formula	space group	method	remark	result
monoclinic NdPaN2Se	P2/m	r²SCAN	4f moments left out	magnetization M 0.00 μ_B/atom
trigonal PdPtSb2	P-3m1	r²SCAN	-	enthalpy of formation -0.45 eV/atom
monoclinic TaNb4Te3S	Cm	r2SCAN+rVV10	-	enthalpy of formation -0.53 eV/atom
GaAs, doped with 10^20.4 cm⁻³ Be, grown at 900 °C with anion share 0.8	-	VASP (PBEsol with hybrid band edges)	-	log10 of the hole concentration in cm⁻³ 20.25; acceptor ionisation energy 0.0202 eV; common logarithm of the solubility per cubic centimeter 20.23; supersaturation Δμ 0.0581 eV
tetragonal Ruddlesden-Popper Sr3Hf2O7	I4/mmm	r²SCAN	-	enthalpy of formation -3.51 eV/atom
Ir2In2B	Immm	r²SCAN	-	mass per unit volume 13.02 g/cm³; formation energy ΔEcp relative to the most competing phases -4 meV/atom; energy of cohesion 5.34 eV/atom; total density of states (TDOS) at EF 0.29 per eV per atom
BaNiN	Pnma	r²SCAN	-	mass per unit volume 5.72 g/cm³; formation energy ΔEcp relative to the most competing phases 18 meV/atom; energy of cohesion 4.39 eV/atom; total density of states (TDOS) at EF 0.10 per eV per atom
β-vanadium oxyphosphate	Pnma	r²SCAN	-	magnetization M 0.00 μ_B/atom